At the HSEsol level, rutile-type ZnF2 (remark: the highest polar mode's) shows a zone-center TO phonon frequency of 391 cm⁻¹. Measurements on SrF2 (Fm-3m) find a zone-centre TO phonon of 213 cm⁻¹ (300 K). According to optB88-vdW, fluorite-type SrF2 has a zone-center TO phonon frequency of 216 cm⁻¹. At the PBE0 level, tetragonal Ca12Al14O33 [I-4, #82] (remark: the highest polar mode's) shows a zone-center TO phonon frequency of 933 cm⁻¹. According to PBE+U, scheelite-type BaMoO4 [I4_1/a, #88] (remark: the highest polar mode's) has a zone-center TO phonon frequency of 788 cm⁻¹. At the r²SCAN+D4 level, rhombohedral CrBr3 (remark: the highest polar mode's) shows a zone-center TO phonon frequency of 304 cm⁻¹. Experiment gives NaCl (Fm-3m) a zone-centre TO phonon of 164 cm⁻¹ (300 K, reststrahlen frequency). According to revTPSS, B1 NaCl has a zone-center TO phonon frequency of 163 cm⁻¹. Experiment gives InP (F-43m) a zone-centre TO phonon of 303.7 cm⁻¹ (300 K, undoped semi-insulating, Raman scattering). According to optB86b-vdW, zinc-blende InP [F-43m] has a zone-center TO phonon frequency of 291 cm⁻¹. In experiments on CsBr (Pm-3m), the zone-centre TO phonon is 75 cm⁻¹ (CsCl type). According to DFT-LDA, CsCl-type CsBr [Pm-3m, #221] has a zone-center TO phonon frequency of 81.6 cm⁻¹. In the lab, CaO (Fm-3m) shows a zone-centre TO phonon of 295 cm⁻¹. According to revTPSS, rock-salt CaO [Fm-3m] has a zone-center TO phonon frequency of 277 cm⁻¹. According to revPBE+D3, ZnCo2O4 [Fd-3m] (remark: the highest polar mode's) has a zone-center TO phonon frequency of 630 cm⁻¹. According to vdW-DF2, parascandolaite (KMgF3) (remark: the highest polar mode's) has a zone-center TO phonon frequency of 441 cm⁻¹. When BAs (F-43m) is measured, the zone-centre TO phonon is 695 cm⁻¹ (zinc blende, Raman scattering). At the BEEF-vdW level, cubic BAs [F-43m] shows a zone-center TO phonon frequency of 676 cm⁻¹. According to BLYP, NdGaO3 [Pnma] (remark: the highest polar mode's) has a zone-center TO phonon frequency of 520 cm⁻¹. According to PBE0, chalcopyrite ZnSnP2 (remark: the highest polar mode's) has a zone-center TO phonon frequency of 364 cm⁻¹. Experiment gives SrSe (Fm-3m) a zone-centre TO phonon of 141 cm⁻¹. According to revTPSS, rock-salt SrSe [Fm-3m, #225] has a zone-center TO phonon frequency of 135 cm⁻¹. As measured, GaN (F-43m) has a zone-centre TO phonon of 553 cm⁻¹ (3C, zero-pressure value of linear fit, Raman under pressure). At the optB86b-vdW level, zinc-blende GaN shows a zone-center TO phonon frequency of 529 cm⁻¹. At the r²SCANh level, 2H-WSe2 (remark: the highest polar mode's) shows a zone-center TO phonon frequency of 314 cm⁻¹. In the lab, InAs (F-43m) shows a zone-centre TO phonon of 218 cm⁻¹ (zincblende). According to vdW-DF-cx, zinc-blende InAs has a zone-center TO phonon frequency of 208 cm⁻¹. At the PBE+D3 level, TbMnO3 [Pnma] (remark: the highest polar mode's) shows a zone-center TO phonon frequency of 570 cm⁻¹. According to r²SCAN+rVV10, MgFe2O4 [Imma] (remark: the highest polar mode's) has a zone-center TO phonon frequency of 676 cm⁻¹. In experiments on CdF2 (Fm-3m), the zone-centre TO phonon is 200 cm⁻¹ (fluorite, far-IR reflectance). According to revPBE+D3, cubic CdF2 has a zone-center TO phonon frequency of 199 cm⁻¹. According to hybrid DFT (HSE06), cubic double perovskite Ba2MgWO6 (remark: the highest polar mode's) has a zone-center TO phonon frequency of 595 cm⁻¹. According to optB88-vdW, cubic KTaO3 (remark: the highest polar mode's) has a zone-center TO phonon frequency of 526 cm⁻¹. In experiments on Si (Fd-3m), the zone-centre TO phonon is 517 cm⁻¹ (diamond, 300 K, TO and LO degenerate) and the zone-centre LO phonon is 518 cm⁻¹ (300 K). According to PBE0, diamond cubic Si [Fd-3m] has a zone-center TO phonon frequency of 531 cm⁻¹ and a LO phonon frequency at Γ of 531 cm⁻¹.